First-principles data

r2SCAN predicts that Sr2NdTaO6 (P21/c) has a per-axis rms displacement of Sr atoms from equilibrium at 298 K of 0.091 angstrom, a per-axis rms displacement of Nd atoms from equilibrium at 298 K of 0.070 angstrom, a per-axis rms displacement of Ta atoms from equilibrium at 298 K of 0.059 angstrom and a per-axis rms displacement of O atoms from equilibrium at 298 K of 0.096 angstrom.
r²SCAN+rVV10 predicts that magnesium telluride (Fm-3m) has a per-axis rms displacement of Mg atoms from equilibrium at 298 K of 0.124 angstrom and a per-axis rms displacement of Te atoms from equilibrium at 298 K of 0.101 angstrom.
r²SCAN+U predicts that CoBa2F6 (P-1) has a per-axis rms displacement of Ba atoms from equilibrium at 298 K of 0.095 angstrom, a per-axis rms displacement of Co atoms from equilibrium at 298 K of 0.084 angstrom and a per-axis rms displacement of F atoms from equilibrium at 298 K of 0.126 angstrom.
r2SCAN predicts that L12 Ir3Hf has a per-axis rms displacement of Hf atoms from equilibrium at 298 K of 0.052 angstrom and a per-axis rms displacement of Ir atoms from equilibrium at 298 K of 0.050 angstrom.
r2SCAN predicts that yttrium oxyorthogermanate (Pnma) has a per-axis rms displacement of Y atoms from equilibrium at 298 K of 0.064 angstrom, a per-axis rms displacement of Ge atoms from equilibrium at 298 K of 0.058 angstrom and a per-axis rms displacement of O atoms from equilibrium at 298 K of 0.076 angstrom.
r2SCAN predicts that V3S4 (P63/m) has a per-axis rms displacement of V atoms from equilibrium at 298 K of 0.082 angstrom and a per-axis rms displacement of S atoms from equilibrium at 298 K of 0.079 angstrom.
r²SCAN+rVV10 gives BaTbAgTe3 (Cmcm) a per-axis rms displacement of Ag atoms from equilibrium at 298 K of 0.139 angstrom, a per-axis rms displacement of Ba atoms from equilibrium at 298 K of 0.122 angstrom, a per-axis rms displacement of Tb atoms from equilibrium at 298 K of 0.105 angstrom and a per-axis rms displacement of Te atoms from equilibrium at 298 K of 0.106 angstrom.
r²SCAN+rVV10 gives In2GeS (I-42d) a per-axis rms displacement of In atoms from equilibrium at 298 K of 0.123 angstrom, a per-axis rms displacement of Ge atoms from equilibrium at 298 K of 0.119 angstrom and a per-axis rms displacement of S atoms from equilibrium at 298 K of 0.110 angstrom.
r2SCAN predicts that GaTi3C2 (P6_3/mmc) has a per-axis rms displacement of Ti atoms from equilibrium at 298 K of 0.053 angstrom, a per-axis rms displacement of Ga atoms from equilibrium at 298 K of 0.095 angstrom and a per-axis rms displacement of C atoms from equilibrium at 298 K of 0.060 angstrom.
r2SCAN gives antifluorite magnesium plumbide a per-axis rms displacement of Mg atoms from equilibrium at 298 K of 0.119 angstrom and a per-axis rms displacement of Pb atoms from equilibrium at 298 K of 0.102 angstrom.
r²SCAN+U predicts that double perovskite NbCoSr2O6 (Fm-3m) has a per-axis rms displacement of Sr atoms from equilibrium at 298 K of 0.078 angstrom, a per-axis rms displacement of Co atoms from equilibrium at 298 K of 0.048 angstrom, a per-axis rms displacement of Nb atoms from equilibrium at 298 K of 0.051 angstrom and a per-axis rms displacement of O atoms from equilibrium at 298 K of 0.083 angstrom.
r²SCAN+U predicts that lanthanum chromite (Pnma) has a per-axis rms displacement of La atoms from equilibrium at 298 K of 0.068 angstrom, a per-axis rms displacement of Cr atoms from equilibrium at 298 K of 0.053 angstrom and a per-axis rms displacement of O atoms from equilibrium at 298 K of 0.079 angstrom.
r2SCAN predicts that clinopyroxene ScNaGe2O6 has a per-axis rms displacement of Na atoms from equilibrium at 298 K of 0.130 angstrom, a per-axis rms displacement of Sc atoms from equilibrium at 298 K of 0.071 angstrom, a per-axis rms displacement of Ge atoms from equilibrium at 298 K of 0.071 angstrom and a per-axis rms displacement of O atoms from equilibrium at 298 K of 0.096 angstrom.
r²SCAN+U predicts that CrSeO3F (P-1) has a per-axis rms displacement of Cr atoms from equilibrium at 298 K of 0.063 angstrom, a per-axis rms displacement of Se atoms from equilibrium at 298 K of 0.072 angstrom, a per-axis rms displacement of O atoms from equilibrium at 298 K of 0.093 angstrom and a per-axis rms displacement of F atoms from equilibrium at 298 K of 0.102 angstrom.
r2SCAN predicts that lithium rubidium sulfate (P2_1/c) has a per-axis rms displacement of Rb atoms from equilibrium at 298 K of 0.148 angstrom, a per-axis rms displacement of Li atoms from equilibrium at 298 K of 0.131 angstrom, a per-axis rms displacement of S atoms from equilibrium at 298 K of 0.110 angstrom and a per-axis rms displacement of O atoms from equilibrium at 298 K of 0.157 angstrom.
r²SCAN+rVV10 predicts that antifluorite rubidium oxide (Fm-3m) has a per-axis rms displacement of Rb atoms from equilibrium at 298 K of 0.145 angstrom and a per-axis rms displacement of O atoms from equilibrium at 298 K of 0.142 angstrom.
r2SCAN predicts that barium yttrium oxide (Pnma) has a per-axis rms displacement of Ba atoms from equilibrium at 298 K of 0.079 angstrom, a per-axis rms displacement of Y atoms from equilibrium at 298 K of 0.066 angstrom and a per-axis rms displacement of O atoms from equilibrium at 298 K of 0.082 angstrom.
r²SCAN+rVV10 gives Ca4P2Te (I-42d) a per-axis rms displacement of Ca atoms from equilibrium at 298 K of 0.105 angstrom, a per-axis rms displacement of P atoms from equilibrium at 298 K of 0.098 angstrom and a per-axis rms displacement of Te atoms from equilibrium at 298 K of 0.093 angstrom.
r2SCAN predicts that indium phosphate (I4_1/amd) has a per-axis rms displacement of In atoms from equilibrium at 298 K of 0.066 angstrom, a per-axis rms displacement of P atoms from equilibrium at 298 K of 0.063 angstrom and a per-axis rms displacement of O atoms from equilibrium at 298 K of 0.086 angstrom.
r2SCAN predicts that IrCaBa3O6 (R-3c) has a per-axis rms displacement of Ba atoms from equilibrium at 298 K of 0.081 angstrom, a per-axis rms displacement of Ca atoms from equilibrium at 298 K of 0.076 angstrom, a per-axis rms displacement of Ir atoms from equilibrium at 298 K of 0.060 angstrom and a per-axis rms displacement of O atoms from equilibrium at 298 K of 0.087 angstrom.
r²SCAN+U+rVV10 predicts that titanium trichloride (C2/c) has a per-axis rms displacement of Ti atoms from equilibrium at 298 K of 0.122 angstrom and a per-axis rms displacement of Cl atoms from equilibrium at 298 K of 0.139 angstrom.
r²SCAN+rVV10 gives In2CuAgTe4 (I-42m) a per-axis rms displacement of Ag atoms from equilibrium at 298 K of 0.169 angstrom, a per-axis rms displacement of Cu atoms from equilibrium at 298 K of 0.146 angstrom, a per-axis rms displacement of In atoms from equilibrium at 298 K of 0.126 angstrom and a per-axis rms displacement of Te atoms from equilibrium at 298 K of 0.122 angstrom.
r2SCAN gives TaTi4C5 (I4/m) a per-axis rms displacement of Ti atoms from equilibrium at 298 K of 0.051 angstrom, a per-axis rms displacement of Ta atoms from equilibrium at 298 K of 0.046 angstrom and a per-axis rms displacement of C atoms from equilibrium at 298 K of 0.056 angstrom.
r2SCAN gives Eu3B2O6 (C2/c) a per-axis rms displacement of Eu atoms from equilibrium at 298 K of 0.085 angstrom, a per-axis rms displacement of B atoms from equilibrium at 298 K of 0.085 angstrom and a per-axis rms displacement of O atoms from equilibrium at 298 K of 0.101 angstrom.
r2SCAN predicts that xenotime-type lutetium phosphate has a per-axis rms displacement of Lu atoms from equilibrium at 298 K of 0.059 angstrom, a per-axis rms displacement of P atoms from equilibrium at 298 K of 0.057 angstrom and a per-axis rms displacement of O atoms from equilibrium at 298 K of 0.079 angstrom.
r2SCAN gives BiNi2Y5 (I4/mcm) a per-axis rms displacement of Y atoms from equilibrium at 298 K of 0.123 angstrom, a per-axis rms displacement of Ni atoms from equilibrium at 298 K of 0.119 angstrom and a per-axis rms displacement of Bi atoms from equilibrium at 298 K of 0.103 angstrom.
r2SCAN gives β′-AlTiNi2 a per-axis rms displacement of Ni atoms from equilibrium at 298 K of 0.098 angstrom, a per-axis rms displacement of Ti atoms from equilibrium at 298 K of 0.072 angstrom and a per-axis rms displacement of Al atoms from equilibrium at 298 K of 0.077 angstrom.
r2SCAN predicts that Sc2ZnO4 spinel has a per-axis rms displacement of Zn atoms from equilibrium at 298 K of 0.075 angstrom, a per-axis rms displacement of Sc atoms from equilibrium at 298 K of 0.067 angstrom and a per-axis rms displacement of O atoms from equilibrium at 298 K of 0.070 angstrom.
r²SCAN+rVV10 predicts that Al2BaTe2Se2 (Cccm) has a per-axis rms displacement of Ba atoms from equilibrium at 298 K of 0.137 angstrom, a per-axis rms displacement of Al atoms from equilibrium at 298 K of 0.115 angstrom, a per-axis rms displacement of Te atoms from equilibrium at 298 K of 0.117 angstrom and a per-axis rms displacement of Se atoms from equilibrium at 298 K of 0.121 angstrom.
r2SCAN gives NiCaGe (P4/nmm) a per-axis rms displacement of Ca atoms from equilibrium at 298 K of 0.093 angstrom, a per-axis rms displacement of Ni atoms from equilibrium at 298 K of 0.110 angstrom and a per-axis rms displacement of Ge atoms from equilibrium at 298 K of 0.095 angstrom.
r2SCAN gives IrSrBa3O6 (R-3c) a per-axis rms displacement of Ba atoms from equilibrium at 298 K of 0.084 angstrom, a per-axis rms displacement of Sr atoms from equilibrium at 298 K of 0.079 angstrom, a per-axis rms displacement of Ir atoms from equilibrium at 298 K of 0.062 angstrom and a per-axis rms displacement of O atoms from equilibrium at 298 K of 0.090 angstrom.
r2SCAN predicts that Ga2In6PdO8 (Fm-3m) has a per-axis rms displacement of Pd atoms from equilibrium at 298 K of 0.060 angstrom, a per-axis rms displacement of In atoms from equilibrium at 298 K of 0.076 angstrom, a per-axis rms displacement of Ga atoms from equilibrium at 298 K of 0.069 angstrom and a per-axis rms displacement of O atoms from equilibrium at 298 K of 0.079 angstrom.